{"compound": "sinoite (Si2N2O)", "system": "neutral N vacancy, 30 atoms per supercell, pure elements as reference", "method": "r²SCAN", "remark": "doubtful", "E_f [eV]": 6.04}
{"compound": "simple cubic Ge", "system": "neutral interstitial O, 32 atoms per supercell, pure elements as reference", "method": "MACE-MPA-0 (machine-learned potential)", "E_f [eV]": 0.18}
{"compound": "Ti4CN3", "space_group": "P4/mmm", "system": "neutral N-on-C antisite, 32 atoms per supercell, pure elements as reference", "method": "GGA-PBEsol", "E_f [eV]": -1.98}
{"compound": "Al4Se3S", "space_group": "P3m1", "system": "neutral Se vacancy (site 3 of 3), 32-atom cell, from the pure elements", "method": "SevenNet-l3i5+D3(BJ) (machine-learned potential)", "E_f [eV]": 3.05}
{"compound": "HfZrSe2Te2", "space_group": "P3m1", "system": "neutral Zr vacancy, 24 atoms per supercell, pure elements as reference", "method": "PET-MAD-S 1.6 (machine-learned potential)", "remark": "doubtful: it includes the strain energy of another functional's geometry", "E_f [eV]": 5.27}
{"compound": "HfZrN2", "space_group": "P-3m1", "system": "neutral N vacancy (next to 3 Hf and 3 Zr), 32-atom cell, from the pure elements", "method": "GGA-PBEsol", "E_f [eV]": 3.79}
{"compound": "Bi2Sb2STe5", "space_group": "P1", "system": "neutral Sb-on-Te antisite (site 1 of 5), 30 atoms per supercell, pure elements as reference", "method": "GGA-PBEsol", "remark": "doubtful", "E_f [eV]": 0.56}
{"compound": "TaNb3S4Se4", "space_group": "P3m1", "system": "neutral interstitial S, 36 atoms per supercell, pure elements as reference", "method": "PBE+D3(BJ)", "E_f [eV]": 1.32}
{"compound": "rhombohedral FeF3", "system": "neutral Fe vacancy, 32-site supercell, μ_F at the F-rich limit", "method": "r²SCAN", "remark": "not the ground state; doubtful", "E_f [eV]": -1.31}
{"compound": "Cd2HgS2Se", "space_group": "P3m1", "system": "neutral Se-on-Hg antisite, under +1.6% of biaxial strain in the (0001) plane (on the ordered crystal's own axes), 24-atom cell, from the pure elements", "method": "vdW-DF-cx", "E_f [eV]": 1.81}
{"compound": "BaZrO3", "space_group": "Cmmm", "system": "neutral Ba-on-Zr antisite, 30-atom supercell at +0.8% equibiaxial strain parallel to (110), pure elements as reservoirs", "method": "MACE-MPA-0 (machine-learned potential)", "E_f [eV]": 9.17}
{"compound": "Si2CGe", "space_group": "P3m1", "system": "neutral C-on-Si antisite (3-fold site), 36 atoms per supercell, pure elements as reference", "method": "GGA-PBEsol", "remark": "doubtful: it includes the strain energy of another functional's geometry", "E_f [eV]": 4.89}
{"compound": "WSiC2", "space_group": "P3m1", "system": "neutral Si-on-W antisite (site 2 of 2), -0.5% biaxial epitaxial strain on (0001) (ordered-phase indexing), 32-atom simulation cell, elemental phases as reference", "method": "MACE-MPA-0 (machine-learned potential)", "E_f [eV]": -0.05}
{"compound": "CdHgZnSe3", "space_group": "Imm2", "system": "neutral Hg vacancy, 30 atoms per supercell, pure elements as reference", "method": "GGA-PBEsol", "E_f [eV]": 2.20}
{"compound": "alpha-Ga4GeO8", "system": "neutral O vacancy (next to 1 Ga and 2 Ge), 26 atoms per supercell, pure elements as reference", "method": "GGA-PBEsol", "E_f [eV]": 4.28}
{"compound": "half-Heusler YPtBi", "system": "neutral Pt-on-Bi antisite, 24 atoms per supercell, pure elements as reference", "method": "LDA", "E_f [eV]": 2.01}